Simulation summary

Q: What does DFT-r2SCAN give for O diffusing interstitially in Ta5N6 in P63/mcm (highest-lying saddle-point configuration for oxygen migration in the [001] direction, with 1 N and 2 Ta beside the migrating atom) (remark: the real crystal is probably full of vacancies, unlike this ideal one)?
A: The partial charge on oxygen from Bader analysis is -0.96 e and the V_Bader(O) is 9.3 Å3.

Q: What does r²SCAN ΔSCF on HSE06 geometries give for an O atom (bonded to 1 Zn at 1.99 Å and 3 In at 2.10 to 2.27 Å; 0.2 Å from the defect's centre; 4.1 Å into the amorphous In3GaZn2O8 from the interface) at an O vacancy (charge +2; 4.0 Å into the amorphous In3GaZn2O8 from the interface) in a stack of amorphous In3GaZn2O8 with an amorphous HfO2 overlayer (remark: atoms' shifts narrowly missed their lab check; one small model of the interface; atoms move off their sites; the defect has rebonded away from its first site)?
A: The ΔEB(O 1s) relative to the same atom in the defect-free system is 1.53 eV.

Task: estimate the transition-state theory on HSE06-D3(BJ)//r²SCAN+rVV10 result for the reaction O-AlH2(NMe3)* + H2O → O-AlH(OH)(NMe3)* + H2 (co-reactant's ligand exchange; following O-H* + AlH3(NMe3) → O-AlH2(NMe3)* + H2; the grafted Al is bonded to one O of the surface) on α-cristobalite SiO2(101) with 4.9 single silanols per nm² (1.63 nm² cell) (remark: r2SCAN+rVV10 missed its lab check on barriers; a higher saddle may lie on the way).
Answer: log10 of the pseudo-first-order rate constant (s⁻¹) for reaction of a free site with the gas at 1 Torr and 100 °C 3.0, log10 of the pseudo-first-order rate constant (s⁻¹) for reaction of a free site with the gas at 1 Torr and 200 °C 2.6, log10 of the pseudo-first-order rate constant (s⁻¹) for reaction of a free site with the gas at 1 Torr and 300 °C 2.3, log10 of the pseudo-first-order rate constant (s⁻¹) for reaction of a free site with the gas at 1 Torr and 400 °C 2.0, base-10 log of the elementary-step rate constant, in s⁻¹, from the adsorbed initial state at 100 °C 4.7 and base-10 log of the elementary-step rate constant, in s⁻¹, from the adsorbed initial state at 200 °C 6.2

Q: What does PBEsol on HSE06 geometries give for Rh_Zr in monoclinic zirconium oxide (charge 0, spin 1/2, about C1 symmetry, nucleus: Zr with 7 O at 2.06 to 2.28 Å, 3.41 Å from the atom with the most spin)?
A: The integrated spin magnetization in the atom's Voronoi volume is 0.003 electrons.

Task: estimate the PBE0-D3(BJ)/SMD//B3LYP-D4 result for SiH2(OH)-SiH3 + HF2⁻ + NH4⁺ (aqueous Si–Si cleavage, Si cluster model) (associative route in 1 M pre-associated etchant with 3 extra explicit solvent waters) (remark: this method missed its lab check; in ωB97M-V/SMD it lies below a neighboring minimum, so is no barrier from that side).
Answer: Gibbs free energy of the fourth transition state (H transfer) relative to the separated reactants at 25 °C 50.8 kJ/mol

Task: estimate the DFT-r2SCAN result for C on O's site next to Zn on Ga's site in beta-Ga2O3 in C2/m (charge +3, on the O site with 3 Ga at 1.84 to 1.94 Å and the Ga site with 4 O at 1.84 to 1.87 Å).
Answer: O Bader charge averaged over 2 atoms located 4.0 Å from the center of the defect -1.29 e, Q_Ga (Bader, single atom at r = 4.1 Å from the defect centre) 1.97 e, Q_O (Bader, single atom at r = 4.3 Å from the defect centre) -1.28 e and Q_Ga (Bader, single atom at r = 4.4 Å from the defect centre) 1.92 e

Task: estimate the PBE0-D3(BJ)/SMD//B3LYP-D4 result for the aqueous cleavage of the Si-O bond of Si(C2H5)(CH3)2-OSiH3 (a cluster model of a silylated oxide or low-k film) by water (3 further explicit waters, in pure water, direct path with no adduct) (remark: this method missed its lab check).
Answer: G(reactant complex) − G(separated reactants) at 25 °C 18.3 kJ/mol, Gibbs energy of the transition state relative to the separated reactants (Si-O forms and Si-O breaks, 25 °C) 136.7 kJ/mol and product-complex free energy at 25 °C, referenced to the free reactants 24.8 kJ/mol

Task: estimate the r²SCAN+rVV10//rev-vdW-DF2 result for the reaction Sc(N(CH3)2)3* → Sc(CH3NCH2)(N(CH3)2)2* + H* on Sc/Si-terminated ScSi(010) (axes c < a < b) (remark: the same calculation in rev-vdW-DF2 missed its lab check; the barrier may be too low, as DFT didn't follow the whole path).
Answer: forward barrier Ea,fwd, referenced to the adsorbed reactant 0.82 eV and ETS − E(gas-phase reactant) -3.25 eV

Task: estimate the rev-vdW-DF2 result for SiF2CH3 on Pt(111).
Answer: q_Bader(ads) 0.54 e, work function change upon adsorption at one adsorbate per 1.29 nm² -0.05 eV and highest harmonic wavenumber of the adsorbate 3029 cm-1

Q: What does r²SCAN+rVV10 give for an O atom (bonded to C, and to Pd of the surface) of intact adsorbed acetic acid on pristine palladium (111) substrate (surface coverage 0.95 nm⁻²)?
A: The length of the O–C bond is 1.23 Å, the bond length between adsorbate O and surface Pd is 2.18 Å and the height h above the top non-H atom of the adsorbate-free slab is 2.2 Å.

Q: What does DFT-PBEsol give for Cr adatom at a close-packed Al(100) step (remark: the same calculation in r2SCAN+rVV10 missed its lab check on barriers)?
A: The terrace hopping barrier, upper terrace is 0.718 eV, the diffusion barrier for hopping along the lower step edge is 0.373 eV, the interlayer hopping barrier Ea, upper step edge → lower terrace is 1.052 eV, the EES (hopping), descent saddle relative to terrace saddle is 0.292 eV, the step-descent barrier by exchange, from the upper step edge is 0.205 eV and the Ehrlich–Schwoebel barrier for exchange (step-descent saddle energy minus terrace saddle energy) is -0.555 eV.

Q: What does DFT-r2SCAN give for Fe on Ga's site with added H near the interface of SiO2 on the polar faces of GaN (3.2 Å from the SiO2/Ga-face GaN(0001) interface (interface 1), on the GaN side) (remark: one site in one model; its depth differs with its charge; not checked against measurements)?
A: The Eb (>0 bound) vs. interstitial H at 4.8 Å in GaN, EF = E_VBM(GaN) is 0.64 eV, the energy to release H into an interstitial site 4.8 Å into GaN, Fermi level mid-gap in GaN is 1.08 eV and the binding energy (bound if positive) versus interstitial H at a depth of 4.8 Å in GaN, Fermi energy at the CBM of GaN is 1.75 eV.